1. Sr$_4$La$_2$Sb$_3$O$_2$ in I4/mmm, no. 139: r2SCAN+rVV10 volume-normalised absorption cross-section of a small spherical particle in water over 400–700 nm 8.8 μm²/μm³, volume-normalised absorption cross-section of a small spherical particle in water over 700–1350 nm 2.3 μm²/μm³
2. Y$_2$Rh$_5$SnB$_2$ in P4/mbm, no. 127: r2SCAN meta-GGA volume-normalised absorption cross-section of a small spherical particle in water over 400–700 nm 14 μm²/μm³, volume-normalised absorption cross-section of a small spherical particle in water over 700–1350 nm 6.1 μm²/μm³